{"formula": "Zr2Co3Ge4", "sg": "Cmce", "case": "(0 1 0) surface plane", "xc": "r2SCAN meta-GGA", "E_surf [J m-2]": 1.66}